PET-MAD-S 1.6 (machine-learned potential) predicts that Au2GeSe3 (#157) has an energy per atom referenced to the Cc structure of 160.2 meV per atom. SevenNet-l3i5 (machine-learned potential) gives carbon dioxide (#136) an energy per atom referenced to the Cc structure of 735.5 meV per atom. PET-OMAD-S (machine-learned potential) gives copper germanium telluride (#43) an energy per atom referenced to the Cc structure of 1.60 meV per atom.